Calculated properties

r2SCAN+rVV10 predicts that a top Al atom (originally bonded to 3 O) carrying 3 Cl and 1 TMEDA (the surface has 3 H on its O atoms; TMEDA = tetramethylethylenediamine) on pristine α-Al2O3(0001) (in-plane supercell area: 1.37 nm2) (remark: a state may be metastable) has a Bader charge of the Al atom of 2.48 e, a summed ligand Bader charge of -2.45 e, an outward displacement of the Al atom of 3.56 Å and a residual coordination number of the Al atom to the surface of 0.0.

r2SCAN+rVV10 predicts that a top Al atom (originally bonded to 5 F) carrying 1 hfac (the surface has 1 F fewer) on amorphous AlF3 model (in-plane supercell area: 1.39 nm2) (remark: one site of one small amorphous model) has a Bader charge of the Al atom of 2.64 e, a summed ligand Bader charge of -0.86 e, an outward displacement of the Al atom of 0.07 Å, a shortest bond length between the Al atom and the surface of 1.80 Å and a residual coordination number of the Al atom to the surface of 4.